{"formula": "ScAsS", "sg": "Pnma", "xc": "DD-RSH-CAM with spin-orbit coupling", "computed band gap [eV]": 0.43}
{"formula": "SnHf7O16", "sg": "P1", "xc": "r2SCAN", "total magnetic moment per atom [Bohr magnetons per atom]": 0.00}
{"formula": "LiNaAs2S4", "sg": "P1", "xc": "r2SCAN", "formation energy per atom [eV per atom]": -0.71}
{"formula": "VAc3N5", "sg": "I4/mcm", "case": "(111) face", "xc": "r2SCAN", "surface energy [J/m2]": 0.94}
{"formula": "Al2Co3Si3O12 garnet", "xc": "r2SCAN+U", "largest site-resolved magnetic moment [μ_B]": 2.68, "saturation magnetic polarisation J_s [T]": 0.00, "lowest energy among non-FM spin configurations, referenced to FM [meV per magnetic atom]": -1}
{"formula": "SnBaTeO6", "sg": "P312", "case": "(0001) face", "xc": "r2SCAN", "remark": "may be polar", "surface energy [J/m2]": 2.01}
{"formula": "CoNa6F8", "sg": "Fm-3m", "case": "(311) face", "xc": "r2SCAN", "remark": "may be polar", "surface energy [J/m2]": 0.67}
{"formula": "VFe14Al", "sg": "Cmmm", "xc": "r2SCAN", "formation energy per atom [eV per atom]": -0.08}
{"formula": "CaAl4O7", "sg": "C2/c", "xc": "r2SCAN", "depth of the hole polaron level [eV]": 2.52, "hole self-trapping energy [eV]": 0.941}
{"formula": "HgCd2O3", "sg": "R-3m", "xc": "r2SCAN", "total magnetic moment per atom [Bohr magnetons per atom]": 0.00}
{"formula": "Zr3Ba2S8", "sg": "C2/m", "xc": "r2SCAN+rVV10", "formation energy per atom [eV per atom]": -2.03}
{"formula": "Mn4N3", "sg": "I4/mmm", "case": "(100) face", "xc": "r2SCAN", "remark": "on (100), next to Mn", "kinetic barrier to dissociative adsorption of H2 gas with the r2SCAN meta-GGA [eV]": 0.535, "r2SCAN energy of H2 fragments coadsorbed on neighboring sites [eV]": -0.04, "DFT-r2SCAN transition-state energy for bond cleavage in H2 [eV]": 0.54}